Within GGA-PBEsol, KNa2TlBr2Cl2 (P2/m) is found to have an εs of 10.5.